DFT (PBEsol) run on TiNbMo2 (space group Imm2, #44), (0 1 0) surface plane, 4.4 Å thick finished: mean distance to the nearest neighbour = 2.562 Å, distance between the film's outermost nuclei = 2.252 Å, shortest distance between two atoms = 2.561 Å
DFT (PBEsol) run on Fe4Ni (space group I4/m, #87), (1 1 0) surface plane, 4.4 Å thick finished: mean distance to the nearest neighbour = 2.368 Å, distance between the film's outermost nuclei = 3.406 Å, shortest distance between two atoms = 2.362 Å